Simulation summary

UAgSmO$_5$ (space group #14) / r2SCAN / density 7.96 g cm⁻³
güggenite (MgCu$_2$O$_3$) / r2SCAN / density 5.54 g cm⁻³ / cohesive energy E$_c$ 4.47 eV/atom
RuFeY (space group #74) / r2SCAN / density 7.87 g cm⁻³ / E$_{hull}$ (compound itself excluded from the hull) 3 meV per atom / cohesive energy E$_c$ 5.24 eV/atom / electronic density of states at the Fermi level N(E$_F$) 0.73 per eV per atom
Ti$_3$Cs$_{45}$O$_{28}$ (space group #146) / r²SCAN+U / density 4.24 g cm⁻³ / E$_{hull}$ (compound itself excluded from the hull) 94 meV per atom
AgNi$_3$As$_3$ (space group #156) / r²SCAN+rVV10 / density 7.99 g cm⁻³ / E$_{hull}$ (compound itself excluded from the hull) 165 meV per atom / cohesive energy E$_c$ 3.98 eV/atom / electronic density of states at the Fermi level N(E$_F$) 0.48 per eV per atom
Au$_3$RuP$_3$ (space group #2) / r²SCAN+rVV10 / density 11.43 g cm⁻³ / E$_{hull}$ (compound itself excluded from the hull) 118 meV per atom / cohesive energy E$_c$ 4.34 eV/atom / electronic density of states at the Fermi level N(E$_F$) 0.21 per eV per atom
cuprous telluride (Cu$_2$Te) (space group #225) / r2SCAN / density 7.39 g cm⁻³ / cohesive energy E$_c$ 3.26 eV/atom; vs experimental value: Cu2Te (hexagonal, P6/mmm): density = 7.41 g/cm³ (calculated (X-ray) density); Cu2Te (phase not stated): cohesive energy = 3.18 eV per atom (heats of formation)
ScHfPt6 (space group R-3m) / r2SCAN / density 18.12 g cm⁻³ / E$_{hull}$ (compound itself excluded from the hull) 30 meV per atom / cohesive energy E$_c$ 6.68 eV/atom / electronic density of states at the Fermi level N(E$_F$) 0.58 per eV per atom